First-principles data

| Formula | Space group | Method | Cell volume per atom [Å³ per atom] |
|---|---|---|---|
| ordered CsRbTe₀.₅Se₀.₅ | P2₁/m, #11 | DFT (r2SCAN) | 51.2 |
| Cr7 Si1 | Pm3̄, #200 | DFT (PBEsol) | 11.2 |
| Ga5N3As2 | R3m | DFT (PBEsol) | 15.4 |
| Ag2 Ga1 Ge1 O6 Y1 | C2, #5 | DFT (PBEsol) | 14.0 |